Compound & Theory & Remark & Result \\
\hline
single Cu adatom on the Cu_0.75Ta_0.25 surface alloy on Cu(111) (alloyed in the top layer only) & transition-state theory on RPBE with r2SCAN+rVV10's prefactor & not checked against measurements; the added element's arrangement is assumed; only a scale, as the barrier is under 3 kT & rate per path of hopping in the easiest direction (400 °C) 1.9e+11 s⁻¹ \\
a single Cu adatom on one layer of pseudomorphic Mo on Ta(110) & transition-state theory on r2SCAN+rVV10 & not checked against measurements; the added element's arrangement is assumed & rate per path of hopping in the easiest direction (25 °C) 2e+07 s⁻¹; rate per path of hopping in the easiest direction (100 °C) 1.9e+08 s⁻¹; rate per path of hopping in the easiest direction (250 °C) 2.5e+09 s⁻¹; rate per path of hopping in the easiest direction (400 °C) 1.1e+10 s⁻¹ \\